{"formula": "MgPd₅Sb (113) surface", "sg": "P4/mmm", "xc": "DFT (r2SCAN)", "work function [eV]": 4.65}
{"formula": "Co₅Al₄Si (105) surface", "sg": "P4/mmm", "xc": "DFT (r2SCAN)", "work function [eV]": 4.87}
{"formula": "Sc₃AsTe₂ (131) surface", "sg": "C2/m", "xc": "r²SCAN+rVV10", "work function [eV]": 3.46}
{"formula": "ScGe", "sg": "Cmcm", "case": "(101) surface", "xc": "DFT (PBEsol)", "work function [eV]": 4.12}
{"formula": "L11 PdPt (011̄2) surface", "sg": "R3̄m", "xc": "DFT (r2SCAN)", "work function [eV]": 5.47}
{"formula": "Zr₄RuPd (112) surface", "sg": "I422", "xc": "DFT (r2SCAN)", "work function [eV]": 3.96}
{"formula": "Bi5Ga2O12", "sg": "C2/m", "case": "(11-1) surface", "xc": "r²SCAN+rVV10", "work function [eV]": 5.51}
{"formula": "PaTiTc₂ (110) surface", "sg": "Fm3̄m", "xc": "DFT (r2SCAN)", "work function [eV]": 3.85}